Formula & Space group & System & Theory & Formation energy [eV per atom] \\
\hline
GeIrO3 & P-31m & - & r²SCAN & -0.96 \\
Cu₁₈Zn₂O₁₅ & I4₁/a, no. 88 & - & r2SCAN+rVV10 & -0.73 \\
CaMo₄Au₂ & Amm2, no. 38 & - & r²SCAN & -0.02 \\
Zr₃Re₃Si₂B & P-62m, no. 189 & - & r²SCAN & -0.73 \\
PtSnSb & P2₁3, no. 198 & spin polarization neglected & r2SCAN+rVV10 & -0.42 \\
FeRhO3 & P63/mmc & - & HSE & -1.30 \\
Fe3Ni3Sb4 & C2/m & - & r2SCAN+rVV10 & -0.15 \\
AgCrVO₄ & P1, no. 1 & - & r2SCAN+U & -1.86 \\
BeAl2Ge2As4 & C2 & - & r2SCAN+rVV10 & -0.36 \\
YAu₂InSe₅ & P2₁/m, no. 11 & - & r2SCAN+rVV10 & -0.66 \\
FeHfNS₂ & P321, no. 150 & - & r2SCAN+rVV10 & -1.24 \\
BaMn3Se4 & Cmcm & - & r²SCAN & -1.21 \\
TlBaF5 & C2/c & - & r2SCAN+rVV10 & -3.06 \\
ScV₃O₆ & P1, no. 1 & - & r2SCAN+U & -2.85 \\
CsSi & P-43n, no. 218 & - & r²SCAN & -0.17 \\
BiSeO₂ & P-1, no. 2 & - & r2SCAN+rVV10 & -1.01 \\